compound & space group & theory & net magnetic moment μ [μ_B/atom] \\
\hline
Ba$_5$H$_4$S$_2$ & R$\bar{3}$m & r2SCAN+rVV10 & 0.18 \\